First-principles data

CoMnF4 in Cmmm, No. 65; PET-OMat-S (machine-learned potential); atomic volume: 12.9 A^3/atom
B3AlP3As in P3m1, No. 156; PBEsol; atomic volume: 14.0 A^3/atom
PbBa3S4 in Pm-3m, No. 221; PBEsol; atomic volume: 30.5 A^3/atom
Bi3Te2Se in P3m1, No. 156, (0001) plane strained biaxially by +1%; GFN1-xTB (tight binding); atomic volume: 29.6 A^3/atom